{"compound": "a-Si₃N₄ with 4.3 NH₂/nm² and 4.3 NH/nm²", "system": "reaction [C5H8O2]H* + RuO4 → [C5H8O2]ORuO2(OH)* at a full inhibitor layer of pivalic acid (bound by tBuCOOH + NH2* → C5H9O2* + NH3; 3.4 per nm²), less one molecule per cell,, 1.16 nm² cell, gas at 10 Pa", "method": "transition-state theory on r2SCAN+rVV10", "remark": "not checked against measurements; an unconfirmed saddle; its edge-sharing tetrahedra may be unusually reactive; one patch of a glass that a learned potential made; the slab has a lower form; with estimated vibrations", "log10 of the net rate per site in s⁻¹, ignoring competing reactions (150 °C)": -5.6, "log10 of the net rate per site in s⁻¹, ignoring competing reactions (250 °C)": -4.4, "log10 of the net rate per site in s⁻¹, ignoring competing reactions (350 °C)": -3.7}
{"compound": "the aqueous cleavage of the B-O bond of [B(OH)F2-OSiH3]⁻ (a cluster model of borosilicate glass) by F⁻", "system": "3 further explicit waters, etchant at 1 mol/L, dissociative path", "method": "DLPNO-CCSD(T)/CBS//B3LYP-D4 plus ωB97M-V/SMD solvation", "remark": "this method missed its lab check; no saddle was found, so a constrained structure stands in for it; in ωB97M-V/SMD it lies below a neighboring minimum, so is no barrier from that side; continuum solvation is poor at so high a charge", "Gibbs energy of the first transition state relative to the separated reactants (B-O breaks, 25 °C) [kJ/mol]": 127.6, "Gibbs energy of the second transition state relative to the separated reactants (B-F forms, 25 °C) [kJ/mol]": 127.5}
{"compound": "amorphous SiO₂ film surface with an areal OH density of 4.1/nm²", "system": "reaction [C11H19O2]* + MoCl5 → Cl* + [C11H19O2]MoCl4 at a full inhibitor layer of 2,2,6,6-tetramethyl-3,5-heptanedione (enol) (bound by Hthd + OH* → C11H19O2* + H2O; 1.4 per nm²), 1.45 nm² cell", "method": "HSE06-D3(BJ)//r2SCAN+rVV10", "remark": "not checked against measurements; from a constrained structure, not a true saddle; one patch of a glass that a learned potential made; the reference layer relaxed to a lower form; the slab has a lower form", "transition-state energy (relative to the separated reactants) [eV]": 3.29, "activation barrier (from the adsorbed state) [eV]": 4.10}
{"compound": "one Bi atom on suspended single-layer 1H-MoS₂ containing one Mo vacancy", "system": "where it lands, in a periodic sheet of 80 atoms", "method": "r2SCAN+rVV10", "highest filled level relative to the vacuum (on the atom's side) [eV]": -5.26, "lowest empty level relative to the vacuum (on the atom's side) [eV]": -4.70}
{"compound": "first transition state in the aqueous cleavage of the Si-O bond of Si(OH)3-OZr(OH)3 (a cluster model of a silicate of Zr) by OH⁻", "system": "3 further explicit waters, etchant at 1 mol/L, associative path; at this point: Si-O forms", "method": "B3LYP-D4/C-PCM", "Si-O distance (bond to the leaving group) [Å]": 1.677, "magnitude of the imaginary frequency [cm-1]": 187, "Si-O distance (forming bond) [Å]": 2.273, "angle between the forming bond and the bond to the leaving group [degrees]": 80}
{"compound": "Si–Si backbond cleavage by aqueous HF₂⁻ at Si(OH)-Si in the H-terminated Si9 dimer cluster model of Si(100)", "system": "3 further explicit waters, etchant at 1 mol/L, associative path", "method": "ωB97M-V/SMD//B3LYP-D4", "remark": "this method missed its lab check", "gas-phase electronic part of the Gibbs energy barrier at 25 °C [kJ/mol]": -100.7, "continuum solvation part of the Gibbs energy barrier at 25 °C [kJ/mol]": 110.8, "zero-point part of the Gibbs energy barrier at 25 °C [kJ/mol]": -7.9, "thermal enthalpy part of the Gibbs energy barrier at 25 °C [kJ/mol]": 0.4, "entropic (-TΔS) part of the Gibbs energy barrier at 25 °C [kJ/mol]": 54.1}
{"compound": "decomposition of adsorbed Al(CH₃CH(CH₂)CH₃)3I to adsorbed Al(CH₃CH(CH₂)CH₃)3 and adsorbed I on γ-TiAl(110) with Al termination", "method": "optB88-vdW//rev-vdW-DF2", "remark": "this method puts whole depositions too far uphill", "reaction energy (each species adsorbed separately) [eV]": 0.14}
{"compound": "H/Si(110) (H-capped everywhere but the reacting site)", "system": "band of the rock of SiH2 bonded to Cl and Ge (one mode per cell) at the reacting site before the step SiH2Cl* → SiH* + HCl(g) (at two bonded surface atoms (Ge-SiH2Cl and Ge-H)), 1.3 nm² cell", "method": "rev-vdW-DF2", "harmonic wavenumber [cm-1]": 466}
{"compound": "one CH₄ molecule on freestanding O-doped porous monolayer h-BN (one N and the three adjacent atoms removed, O substituting for the 6 rim atoms)", "system": "at the transition state for passing through", "method": "r2SCAN+rVV10", "distance of its centre of mass from the sheet's mid-plane [Å]": 0.07, "lateral distance of its centre of mass from the defect's centre [Å]": 0.13, "Bader charge of the molecule [e]": 0.00, "shortest distance from the molecule's H to the sheet's O [Å]": 2.00, "shortest distance from the molecule's C to the sheet's O [Å]": 2.64, "longest C-H bond length in the molecule [Å]": 1.084}
{"compound": "NiPdTe", "space_group": "#62", "system": "r2SCAN structure, axes b < c < a", "method": "HSE06", "product ρλ of resistivity and mean free path (constant mean free path, along a) [×10⁻¹⁶ Ω m²]": 22.5, "product ρλ of resistivity and mean free path (constant mean free path, along b) [×10⁻¹⁶ Ω m²]": 11.8, "product ρλ of resistivity and mean free path (constant mean free path, along c) [×10⁻¹⁶ Ω m²]": 19.7, "product ρλ of resistivity and mean free path (constant mean free path, from the conductivity's mean over directions) [×10⁻¹⁶ Ω m²]": 16.7}
{"compound": "monoclinic (P21/c) HfO2 with Ga on 9.38% of the cation sites and P on 9.38% of the cation sites", "system": "stress-free, one quasi-random Hf26Ga3P3O64 cell", "method": "r2SCAN+rVV10", "remark": "not checked against measurements", "mean optical permittivity": 4.32}
{"compound": "Hf–O scission reaction between H₃PO₄ and a water-solvated hafnium silicate cluster (HfF₃-OSi(OH)₃)", "system": "3 further explicit waters, etchant at 1 mol/L, a path on which the metal first binds the new group", "method": "r2SCAN-D4/SMD//B3LYP-D4", "remark": "this method missed its lab check; includes the metal's uptake of water; the metal may hold too few waters; forms with a further bridge, which can be much lower, were left out", "Gibbs energy of the reactant complex relative to the separated reactants (25 °C) [kJ/mol]": -84.4, "Gibbs energy of the first intermediate relative to the separated reactants (with the bond whole and a new group other than water on the metal, 25 °C) [kJ/mol]": -48.9, "Gibbs energy of the second intermediate relative to the separated reactants (with the bond whole and a new group other than water on the metal, 25 °C) [kJ/mol]": -103.2, "Gibbs energy of the third transition state relative to the separated reactants (H transfer, 25 °C) [kJ/mol]": -90.6, "Gibbs energy of the third intermediate relative to the separated reactants (with the bond whole and a new group other than water on the metal, 25 °C) [kJ/mol]": -92.5, "Gibbs energy of the product complex relative to the separated reactants (25 °C) [kJ/mol]": -99.8}
{"compound": "lone Ru adatom on the Pb-alloyed Mo(110) surface, with Pb in 25% of top-layer sites", "method": "transition-state theory on PBEsol with r2SCAN+rVV10's prefactor", "remark": "not checked against measurements; the adatom is metastable, as it's lower once it enters or rearranges the surface; the added element's arrangement is assumed", "rate per path of hopping in the easiest direction (25 °C) [s⁻¹]": 2.7e-11, "rate per path of hopping in the easiest direction (100 °C) [s⁻¹]": 9.6e-07, "rate per path of hopping in the easiest direction (250 °C) [s⁻¹]": 0.15, "rate per path of hopping in the easiest direction (400 °C) [s⁻¹]": 110}
{"compound": "gaseous SiBr3Cl", "method": "ωB97X-D3(BJ)", "dipole moment [D]": 0.10}
{"compound": "N on O's site in amorphous In-Ga-Zn oxide (In:Ga:Zn = 1:3:2)", "system": "at an O site originally bonded to Ga at 1.86 Å, Ga at 1.87 Å, Ga at 2.19 Å, In at 2.30 Å, Fermi level at the conduction band minimum, against ½N2 and ½O2", "method": "HSE06", "remark": "a learned potential made the glass; not checked against measurements, and a related check on crystals missed; one site in one model", "formation energy (charge -1) [eV]": 3.56}
{"compound": "monoclinic (P21/c) HfO2 with Y on 12.5% of the cation sites and compensating vacancies on 3.12% of the O sites", "system": "clamped to the polar phase's (001) plane at 0% biaxial strain, in its own lowest orientation, one quasi-random Hf28Y4O62 cell", "method": "r2SCAN+rVV10", "mean Born effective charge of Y [e]": 3.91, "mean Born effective charge of Hf [e]": 5.06, "mean Born effective charge of O [e]": -2.54}
{"compound": "Ni2AuSn4", "space_group": "R-3m", "system": "r2SCAN structure", "method": "r2SCAN with spin–orbit coupling + Boltzmann transport with a constant mean free path", "remark": "the same calculation in r2SCAN missed its lab check; the mean Hall coefficient's sign depends on the scattering that is assumed; so anisotropic that a polycrystal's value can lie far from the mean", "ordinary weak-field Hall coefficient at 295 K (negative if electron-like) (field along a) [×10⁻¹⁰ m³/C]": -0.515, "ordinary weak-field Hall coefficient at 295 K (negative if electron-like) (field along c) [×10⁻¹⁰ m³/C]": 0.739, "ordinary weak-field Hall coefficient at 295 K (negative if electron-like) (averaged over directions) [×10⁻¹⁰ m³/C]": -0.097}
{"compound": "the reaction cyclo[C(CCHO)CCHCHCH]* + O* → cyclo[C(CCO)CCHCHCH]* + OH* on Rh(211)", "method": "harmonic transition-state theory on optB88-vdW//rev-vdW-DF2", "remark": "the same calculation in rev-vdW-DF2 missed its lab check on barriers", "log10 of the forward rate constant in s⁻¹ (200 °C, per site at unit coverages)": 0.4, "log10 of the forward rate constant in s⁻¹ (300 °C, per site at unit coverages)": 2.7, "log10 of the forward rate constant in s⁻¹ (400 °C, per site at unit coverages)": 4.3, "log10 of the backward rate constant in s⁻¹ (300 °C, per site at unit coverages)": 0.2}
{"compound": "lone Mo adatom on the Si-alloyed Cu(100) surface, with Si in 25% of top-layer sites", "method": "r2SCAN+rVV10", "remark": "the adatom is metastable, as it's lower once it enters or rearranges the surface; functionals disagree on its spin; the added element's arrangement is assumed", "distance to the nearest Si atom (at its lowest site) [Å]": 2.46, "height above the clean surface's outermost atom (at its lowest site) [Å]": 1.77, "Bader charge (at its lowest site) [e]": 0.32, "magnitude of its Hirshfeld spin moment (at its lowest site) [μB]": 3.62}
{"compound": "gaseous PdCp(allyl)", "system": "name: (allyl)(cyclopentadienyl)palladium", "method": "ωB97X-D3(BJ)", "zero-point energy [eV]": 4.233}
{"compound": "the gas-phase reaction LaHCl2 → LaCl2 + H", "method": "r2SCAN-D4//PBE0-D3(BJ)", "remark": "not checked against measurements", "bond dissociation enthalpy at 298 K [kJ/mol]": 280.9}
{"compound": "amorphous In-Ga-Zn oxide (In:Ga:Zn = 2:1:2)", "system": "H atom (neighbours Zn at 1.61 Å (which has 3 O), In at 2.17 Å (5 O); nearest O at 2.56 and 2.88 Å) at an O vacancy holding two H (charge +2; as one H on metal and a hydroxyl; the missing O was bonded to 2 In, 1 Ga and 1 Zn; nearest metals Zn at 1.9 Å, In at 2.2 Å, Ga at 2.4 Å, In at 2.6 Å and Zn at 3.2 Å)", "method": "LAK on r2SCAN geometries", "remark": "such values missed their lab check, which had only other elements; a learned potential made the glass", "quadrupole coupling C_Q of ²H [MHz]": 0.065, "field-gradient asymmetry η": 0.10}
{"compound": "wurtzite GaN", "space_group": "#186", "system": "pair made of arsenic replacing nitrogen and a gallium vacancy (As_{N}–V_{Ga}), in its lowest form at each charge", "method": "HSE06", "remark": "not checked against measurements", "lowest principal value of the elastic dipole (positive if it expands the crystal) (charge -3, Fermi level at the valence band top) [eV]": 12.3, "middle principal value of the elastic dipole (positive if it expands the crystal) (charge -3, Fermi level at the valence band top) [eV]": 16.2, "highest principal value of the elastic dipole (positive if it expands the crystal) (charge -3, Fermi level at the valence band top) [eV]": 23.6}
{"compound": "CuAu-I ordered As₂GaIn", "space_group": "#115", "system": "carbon replacing arsenic (C_{As}), In and Ga in alternate (001) planes (the real alloy is mostly random), charge -1, C2v symmetry, local vibrational mode: the highest of 3", "method": "RPBE at r2SCAN's lattice", "harmonic wavenumber (64-site cell, one k-point) [cm-1]": 564}